DFT results

Within MS0, Ag2V3SbS6 [P-62m] is found to have an electronic density of states near the Fermi level (within about 0.4 eV) of 0.520 states/eV per atom. A neutral La-on-Zn antisite (LaZn) (site 1 of 3) in InZn4Ag3La2 [P-4m2] (30-atom host supercell) was studied in r2SCAN, where its electronic density of states near the Fermi level (within about 0.4 eV) equals 0.632 states/eV per atom.